Calculated properties

At the PET-MAD (a learned potential, unrelaxed) level, S_Ge at the a-Ti0.33(Si,Ge)0.67/Si0.5Ge0.5 contact (plane 2, site 4, 2 Ge + 2 Si neighbours, sample 2) shows a segregation energy E_seg from the bulk of -0.753 eV.
At the PET-MAD (a learned potential) level, oxygen on Pt(111) at +2% strain, after 1000 L of O2 at 250 K shows an incremental adsorption energy per atom for the last O atoms of -0.279 eV and a mean ΔE_ads per adsorbed O atom of -1.55 eV.
According to r²SCAN, the Ru (10-13) GB with S at both interstitial site 1 and the large-volume substitutional site has a segregation energy per defect of -1.56 eV, a boundary energy γ of -1.44 J/m^2, an excess free volume of 1.31 Å and a resistance-area product of 0.7071 fΩ m².
At the PET-MAD (a learned potential) level, O* on strained Rh(111) (ε = +3%) shows an oxygen adsorption energy (θ = 1/4 ML) of -3.18 eV, an adsorption energy E_ads of the O added between 1/4 and 1/2 ML of -2.60 eV, an oxygen adsorption energy for the coverage step from 1/2 to 1 ML of -1.74 eV and a surface-normal vibrational wavenumber of O at 1/4 ML of 478 cm⁻¹.
At the r²SCAN (VASP, relaxed, spin orbit: False) level, sample 14 of the contact of amorphous Ti0.50Si0.50 on silicon with Si replaced by Sb at plane 5, site 1 (4 Si neighbours) shows a segregation energy E_seg from the bulk of -0.12 eV, a shift in the Schottky barrier for electrons of -0.693 eV and a volume increase due to the dopant of 9.07 Å^3.
According to r²SCAN (VASP, relaxed), arsenic incorporated in the film on the silicon site surrounded by 7 titanium and 1 silicon atoms (site 5) in sample 4 of silicon contacted with amorphous Ti0.50Si0.50 has a segregation energy E_seg from the bulk of -0.981 eV, a shift in the Schottky barrier for electrons of -0.0403 eV and a volume increase due to the dopant of 0.0253 Å^3.
According to PET-OMATPES (a learned potential), a Σ7(123) grain boundary in Co, second form, with S in hole 1 and B in hole 2 has a segregation energy per defect of -2.11 eV, a boundary energy γ of -1.38 J/m^2 and an excess free volume of 0.668 Å.
At the PET-MAD (a learned potential) level, Cu Σ3(110) twist GB + C_Cu (large-volume site) shows a segregation energy per defect of -0.278 eV, a boundary energy γ of 0.604 J/m^2 and an excess free volume of 0.462 Å.
At the r²SCAN (VASP, relaxed) level, the In dopant occupying Si site 2 in plane 1 of an amorphous Ti0.50Si0.50 contact to Si (2 Ti and 2 Si nearest neighbors, sample 10) shows a segregation energy E_seg from the bulk of -1.71 eV, a shift in the Schottky barrier for electrons of 0.144 eV and a volume increase due to the dopant of 6.03 Å^3.
At the PET-MAD (a learned potential) level, P hopping along Si⁰-Ge(for Si³⁺)-O at a Si(110)/SiO2 interface, model C (entry 40: Si-Si 2.34 Å, Si-O-Si 140°) shows a defect formation energy relative to the atom in c-Si of 2.95 eV and a ΔE of the hop of 0.593 eV.
At the PET-MAD (a learned potential) level, the Σ5(210) GB of Rh with the loose-site Rh atom replaced by Si shows a segregation energy per defect of -1.63 eV, a boundary energy γ of -0.249 J/m^2 and an excess free volume of 0.896 Å.
According to PET-MAD (a learned potential), Pd hopping along Si⁰-Si¹⁺-CH2(for O) at a Si(111)/SiO2 interface, model A (entry 62: Si-Si 2.39 Å, Si-O-Si 147°) with charge -1 has a ΔE of the hop of 1.86 eV and an E_m of 2.29 eV.
At the the mean of r²SCAN and BEEF-vdW level, O* on strained Re(0001) (ε = +2%) shows an oxygen adsorption energy (θ = 1/4 ML) of -3.70 eV, an adsorption energy E_ads of the O added between 1/4 and 1/2 ML of -3.56 eV, a work function at 1/4 ML relative to the clean surface of 0.09 eV and a swap energy of the two topmost layers of the oxygen-covered surface of 0.00 eV atom⁻¹.
At the PET-MAD (a learned potential) level, the (10-14) ruthenium grain boundary shows a boundary energy γ of 1.54 J/m^2 and an excess free volume of 0.195 Å.
According to r²SCAN (VASP, relaxed), the amorphous Ti0.33(Si,Ge)0.67 contact to Si0.5Ge0.5 with Ge replaced by Ga at film site 6 (neighbouring atoms 3 Ti, 1 Ge and 2 Si, sample 3) has a segregation energy E_seg from the bulk of -0.583 eV, a shift in the Schottky barrier for electrons of 0.0468 eV and a volume increase due to the dopant of -0.616 Å^3.
According to r²SCAN (VASP, relaxed), an amorphous Ti0.33(Si,Ge)0.67 contact to Si0.5Ge0.5 with C replacing Ge at film site 9 (neighbors: 7 Ti + 1 Si, sample 2) has a segregation energy E_seg from the bulk of 0.0411 eV, a shift in the Schottky barrier for electrons of -0.0601 eV and a volume increase due to the dopant of -5.16 Å^3.
At the the mean of r²SCAN and BEEF-vdW level, O* on the Ag(111)-supported Fe monolayer with -4.8% applied strain shows an oxygen adsorption energy (θ = 1/4 ML) of -3.89 eV, an adsorption energy E_ads of the O added between 1/4 and 1/2 ML of -3.23 eV, an oxygen adsorption energy for the coverage step from 1/2 to 1 ML of -1.82 eV, a work function at 1/4 ML relative to the clean surface of 0.48 eV, a surface-normal vibrational wavenumber of O at 1/4 ML of 383 cm⁻¹ and a swap energy of the two topmost layers of the oxygen-covered surface of 1.4 eV atom⁻¹.
According to OrbMol (a learned potential, on PBE0 structures), the pathway for C(OH)2 insertion into the H3Ge-PH2 bond has a well depth of the reactant complex of 19.58 kJ mol⁻¹, an insertion TS energy relative to isolated reactants of 100.19 kJ mol⁻¹ and a ΔE_rxn of -91.61 kJ mol⁻¹.
According to ωB97M-V (PySCF), the insertion of Al(SiH3) into H3Si-OH has a well depth of the reactant complex of 49.02 kJ mol⁻¹, an insertion TS energy relative to isolated reactants of 2.73 kJ mol⁻¹ and a ΔE_rxn of -164.13 kJ mol⁻¹.
According to PET-MAD (a learned potential), oxygen on a monolayer of Co on Ni on Co(0001) at +1% strain has an oxygen adsorption energy (θ = 1/4 ML) of -4.30 eV, an adsorption energy E_ads of the O added between 1/4 and 1/2 ML of -3.57 eV, an oxygen adsorption energy for the coverage step from 1/2 to 1 ML of -2.39 eV and a surface-normal vibrational wavenumber of O at 1/4 ML of 544 cm⁻¹.
At the PET-MAD (a learned potential) level, a Σ5(310) grain boundary in Mo with O at interstitial site 1, C at interstitial site 2 and S substituted at the tight site shows a segregation energy per defect of -1.36 eV and an excess free volume of 1.50 Å.
According to r²SCAN (CP2K, relaxed, test path: True), Ge diffusion along the Si⁴⁺-O-Si⁴⁺ linkage in amorphous SiO2 (model E, site 31, Si-O-Si angle of 133°) has a defect formation energy relative to the atom in c-Si of 3.68 eV and an E_m of 0.476 eV.
According to PET-MAD (a learned potential), a (10-11) grain boundary in Ru with C in hole 1 and its roomy atom taken out and its tight atom taken out, in a 2-fold cell has a segregation energy per defect of -0.389 eV and an excess free volume of 0.848 Å.
At the OrbMol (a learned potential, on PBE0 structures) level, the insertion of SiFCl into H3Ge-OSiH3 shows a well depth of the reactant complex of 51.16 kJ mol⁻¹, an insertion TS energy relative to isolated reactants of -14.14 kJ mol⁻¹ and a ΔE_rxn of -226.48 kJ mol⁻¹.
At the r²SCAN level, a Σ5 twist (100) grain boundary in Cu with its roomy atom taken out shows a segregation energy per defect of -0.747 eV, a boundary energy γ of 1.04 J/m^2, an excess free volume of 0.452 Å and a resistance-area product of 0.1868 fΩ m².
At the r²SCAN (our DFT code, on a learned potential's structure) level, a Σ3(112) grain boundary in Mo with its roomy atom taken out and S for its tight atom, in a 2-fold cell shows a resistance-area product of 1.461 fΩ m².
According to PET-MAD (a learned potential), a Σ5(310) grain boundary in Cu with S for its roomy atom and S for its tight atom has a segregation energy per defect of -0.956 eV and an excess free volume of 1.94 Å.
According to PET-MAD (a learned potential), Te jump around site 31 in a-SiO2 model E (path As→Si⁴⁺→CH2, As and CH2 on O sites, Si-O-Si = 120°, 120°) has a defect formation energy relative to the atom in c-Si of -1.22 eV and an E_m of 2.36 eV.
At the OrbMol (a learned potential, on PBE0 structures) level, the elimination of CF2 from H2FSi-CF3 shows an activation energy barrier of 1.217 eV and an energy of products relative to reactants of 0.540 eV.
At the PET-MAD (a learned potential) level, O migrating along Ge-CH2-Si⁴⁺ (Ge substituting for Si⁴⁺ and CH2 for O) in amorphous SiO2 containing an oxygen vacancy (across 43, Si-O-Si bond angle 158°) shows a ΔE of the hop of -0.679 eV and an E_m of 1.87 eV.
At the PET-MAD (a learned potential) level, O on Al–Mo–Al(111) shows an oxygen adsorption energy (θ = 1/4 ML) of -5.48 eV, an adsorption energy E_ads of the O added between 1/4 and 1/2 ML of -5.38 eV, an oxygen adsorption energy for the coverage step from 1/2 to 1 ML of -6.34 eV and a surface-normal vibrational wavenumber of O at 1/4 ML of 371 cm⁻¹.
According to r²SCAN (VASP, relaxed, spin orbit: False), Sn for Si in the film (site 5, with 8 Ti and 1 Si as neighbours) at a contact of amorphous Ti0.62Si0.38 on Si, sample 2 has a segregation energy E_seg from the bulk of 0.669 eV, a shift in the Schottky barrier for electrons of -0.00397 eV and a volume increase due to the dopant of 5.06 Å^3.